film of Tl<sub>3</sub>Pd on a-Al<sub>2</sub>O<sub>3</sub> / r2SCAN meta-GGA (remark: a learned potential made the glass) / vacuum work function of the separated metal slab: 3.545 eV / unrelaxed W<sub>ad</sub>: 0.322 J m⁻²
film of Co<sub>3</sub>Ru on a-ZrO<sub>2</sub> / r2SCAN meta-GGA (remark: a learned potential made the glass) / vacuum work function of the separated metal slab: 4.396 eV / unrelaxed W<sub>ad</sub>: 1.999 J m⁻²
film of crystalline Cr<sub>3</sub>Pt on a-Al<sub>2</sub>O<sub>3</sub>, interfacial oxygen 4.5 nm⁻² / r2SCAN meta-GGA (remark: a learned potential made the glass) / vacuum work function of the separated metal slab: 5.051 eV / unrelaxed W<sub>ad</sub>: 1.849 J m⁻²
film of Ti<sub>3</sub>Hf on a-HfO<sub>2</sub> / r2SCAN meta-GGA (remark: a learned potential made the glass) / vacuum work function of the separated metal slab: 3.539 eV / unrelaxed W<sub>ad</sub>: 4.091 J m⁻²
largely disordered Be3Pb on amorphous Al2O3 with 7 O/nm² between them / r2SCAN meta-GGA (remark: a learned potential made the glass) / vacuum work function of the separated metal slab: 4.666 eV
film of crystalline Pt<sub>3</sub>Ta on a-HfSiO<sub>4</sub>, interfacial oxygen 4.5 nm⁻² / r2SCAN meta-GGA (remark: a learned potential made the glass) / vacuum work function of the separated metal slab: 5.820 eV / unrelaxed W<sub>ad</sub>: 2.011 J m⁻²
crystalline TaYN2 on amorphous ZrO2 with 7 O/nm² between them / r2SCAN meta-GGA (remark: a learned potential made the glass) / vacuum work function of the separated metal slab: 4.028 eV
film of largely disordered BaMg on a-HfO<sub>2</sub>, interfacial oxygen 4.5 nm⁻² / r2SCAN meta-GGA (remark: a learned potential made the glass) / vacuum work function of the separated metal slab: 2.795 eV
crystalline Rh on amorphous HfO2 / r2SCAN meta-GGA (remark: a learned potential made the glass) / vacuum work function of the separated metal slab: 5.107 eV / unrelaxed W<sub>ad</sub>: 1.434 J m⁻²
film of crystalline Mo<sub>3</sub>ZrC<sub>4</sub> on a-ZrO<sub>2</sub>, interfacial oxygen 7 nm⁻² / r2SCAN meta-GGA (remark: a learned potential made the glass) / vacuum work function of the separated metal slab: 5.350 eV
film of TiSi on a-ZrO<sub>2</sub> / r2SCAN meta-GGA (remark: a learned potential made the glass) / vacuum work function of the separated metal slab: 3.587 eV / unrelaxed W<sub>ad</sub>: 2.430 J m⁻²
film of crystalline Pt<sub>3</sub>Nb on a-HfO<sub>2</sub>, interfacial oxygen 7 nm⁻² / r2SCAN meta-GGA (remark: a learned potential made the glass) / vacuum work function of the separated metal slab: 5.978 eV / unrelaxed W<sub>ad</sub>: 3.473 J m⁻²